Calculated properties

cesium yttrium fluoride (CsY$_2$F$_7$) (No. 65)
functional: DFT (r2SCAN)
formation energy: -4.20 eV/atom

Sr2MgTeO6 (C2/m)
functional: DFT (r2SCAN)
formation energy: -2.55 eV/atom